DFT results

Formula & Space group & System & Functional & Remark & Result \\
\hline
B4 zinc(II) oxide & - & Cu-on-Zn substitution ($\mathrm{Cu_{Zn}}$), in its lowest form at each charge & r²SCAN & not checked against measurements & relaxation volume at charge +1, Fermi level at the top of the valence band 0.2 Å^3; relaxation volume at charge +1, Fermi level at the bottom of the conduction band 1.9 Å^3; dΔE_f/dε for (001) in-plane biaxial strain (positive in tension), q = +1, ε$_F$ = 0 at the VBM 24 meV/%; rate of change of the formation energy with uniaxial-stress tensile strain along [100], q = +1, Fermi energy at the valence band edge, lowest value over orientations 6 meV/%; max. dE_f/dε over orientations (uniaxial stress ∥ [100], tensile ε > 0, q = +1, E$_F$ = E$_{VBM}$) 6 meV/% \\
gas-phase dissociation iPrNH2 → iPr + NH2 & - & parent molecule: isopropylamine & ωB97M-V//ωB97X-D3(BJ) & not checked against measurements & bond dissociation energy at 0 K 3.59 eV \\
V + Cu system (two neutral atoms in free space) & - & lowest electronic state found, spin-unrestricted & scalar-relativistic ωB97M-V & unlike r2SCAN's & net number of unpaired electrons at 0.5 Å 0.00 \\
Q³ α-cristobalite SiO$_2$(101) surface (4.9 SiOH nm⁻²) & - & band of the antisymmetric Mo-Cl stretch of Cl bonded to Mo (one mode per cell) at the reacting site after the step O-MoCl4* + H2O → O-MoCl3(OH)* + HCl (earlier: MoCl5 binds at O-H and loses Cl as HCl), 1.6 nm² cell & r2SCAN+rVV10 & such values missed their lab check in r2SCAN+rVV10; the product may have lower forms; less sure, as it couples to atoms that were held & vibrational frequency in the harmonic approximation 385 1/cm; harmonic frequency with H replaced by D 391 1/cm \\
low-density amorphous InGaZnO$_4$ (mass density 5.53 g/cm³) containing an H_i defect & - & mean over sites & r²SCAN & a learned potential made the glass; not checked against measurements; the RPA puts such levels lower in energy; some of its traps are shallow in r2SCAN, and may ionise in a larger cell & transition level ε(+/-) measured down from the CBM -0.66 eV; CTL (+1/-1) depth from the CBM, including any downhill hop at each charge -0.68 eV \\
second intermediate in the aqueous cleavage of the Sn-O bond of Sn(OH)3-OSn(OH)3 (a cluster model of SnO2) by F⁻ & - & 1 further explicit water, etchant at 1 mol/L, a path on which the metal first binds the new group; at this point: with the bond whole and a new group other than water on the metal & B3LYP-D4/C-PCM & - & Sn-O bond distance (bond to the leaving group) 2.129 Å; new Sn–F bond length 2.025 Å; angle between the newly formed bond and the leaving-group bond 179 ° \\
association complex formed by PtF$_6$ and Si$_2$H$_6$ in the gas phase before they exchange ligands to yield PtHF$_5$ and SiH$_3$SiH$_2$F & - & triplet & ωB97X-D3(BJ) & - & distance between the Pt and F atoms whose bond is broken in the reaction 2.07 Å; Pt–F Mayer BO (bond cleaved in the reaction) 0.31; distance between the Si and H atoms whose bond is broken in the reaction 1.47 Å; Si–H Mayer BO (bond cleaved in the reaction) 0.94; separation of the platinum and hydrogen atoms between which the reaction forms a bond 3.51 Å; Pt-H Mayer bond order (bond formed by the reaction) 0.00 \\
lone ruthenium adatom on a pseudomorphic Ta monolayer film on Mo(110) & - & - & transition-state theory on RPBE with r2SCAN+rVV10's prefactor & not checked against measurements; the added element's arrangement is assumed & rate constant k$_{hop}$(25 °C) per path, easiest direction 5.7 s⁻¹; rate constant k$_{hop}$(100 °C) per path, easiest direction 1200 s⁻¹; rate constant k$_{hop}$(250 °C) per path, easiest direction 520000 s⁻¹; rate constant k$_{hop}$(400 °C) per path, easiest direction 1.5e+07 s⁻¹ \\
the Si vacancy on Si-terminated CsCl-type OsSi(111) & - & ideal cut, lowest-energy termination & GGA-PBEsol & not checked against measurements; this ideal face wouldn't be stable in equilibrium & effective formation energy (stoichiometric bulk reference, 300 °C) 1.88 eV \\
hydroxylated β-Ga2O3(010), with 5.8 terminal OH and 5.8 bridging OH per nm² & - & N atom (in C6H18HfN3; bonded to 2 C and Hf; one of 2 alike) of the adsorbed product of the step O-H* + Hf(NMe2)4 → O-Hf(NMe2)3* + HNMe2, coverage 0.73 per nm² & r2SCAN ΔSCF on r2SCAN+rVV10 geometries & not checked against measurements; the product may have lower forms & N 1s BE shift from N attached to 2 C and one Hf in TDMAHf vapor -0.92 eV; initial-state component of the N 1s XPS chemical shift with respect to N bonded to 2 C and Hf in gaseous tetrakis(dimethylamido)hafnium -0.10 eV; final-state (FS) term of the N 1s CLS vs. N coordinated by 2 C and Hf in a free TDMAH molecule -0.82 eV \\
Nd-doped zinc-blende GaN (33.3% of cations replaced) & - & stress-free, one quasi-random Ga32Nd16N48 cell & GGA-PBEsol & not checked against measurements; sensitive to the k-mesh or electronic state & relative energy with respect to the wurtzite phase 51.6 meV per formula unit \\
a shorted capacitor of wurtzite Al0.75Sc0.25N (0001) between Hf(0001) electrodes & - & 8 cation planes thick, ordered alloy with zigzag chains of the rarer cation, hcp Hf strained to fit the film, single domain, planes counted from the interface that the polarization points away from & r2SCAN+rVV10 & not checked against measurements; an interface reacted & g(E$_F$) for cation layer 7 0.0078 per eV per cation; g(E$_F$) for cation layer 8 0.044 per eV per cation \\
a-SiCN:H with 39 at.% H (modeled as Si$_{36}$N$_{22}$C$_{28}$H$_{54}$) & - & reaction Si-N + CH3OH → Si-OCH3 + H-N of one molecule with one Si-N bond, at one 1.79 Å bond picked for a low product, with the attacked Si bonded to 4 N, and the leaving N to 3 Si at angles of 112° and 127° to the bond & r2SCAN on r2SCAN+rVV10 geometries & the same calculation in r2SCAN+rVV10 missed its lab check on reaction energies; the glass is a bond-switching model & Δ$_r$E relative to the infinitely separated molecule and glass, negative if exoergic -1.58 eV \\
zinc-blende GaP & F-43m & vacancy of P, charge 0, spin 1/2, about Cs symmetry, nucleus: Ga with 4 P at 2.36 to 2.37 Å, 3.92 Å from the atom with the most spin, mean of 2 alike & DD-PBE0 on HSE06 geometries & this charge is never the stable one; the isotropic part lacks core polarization & isotropic hyperfine parameter a(⁶⁹Ga) 60.7 MHz; dipolar hyperfine coupling T(⁶⁹Ga) (A∥ = A$_{iso}$ + 2T) 3.48 MHz \\
H interstitial in amorphous Ga-Zn-O (Ga:Zn = 1:1) & - & mean over sites & HSE06 (relaxed in HSE06) + transition-state theory with r2SCAN prefactors & a learned potential made the glass; not checked against measurements & log10 of the intersite proton jump rate in Hz at 100 °C, lowest-barrier hop between O sites, charge state +1 3.9; log10 of the intersite proton jump rate in Hz at 250 °C, lowest-barrier hop between O sites, charge state +1 6.4; log10 of the intersite proton jump rate in Hz at 400 °C, lowest-barrier hop between O sites, charge state +1 7.9 \\
H$_2$ on Si-terminated C54-TiSi$_2$(111) & - & - & rev-vdW-DF2 & - & zero-point energy change on adsorption (ΔZPE) 0.03 eV; q$_{Bader}$(ads) -0.01 e; Δφ on adsorption at 1.36 nm² per adsorbate 0.00 eV; highest-frequency harmonic mode of the adsorbate 4270 1/cm \\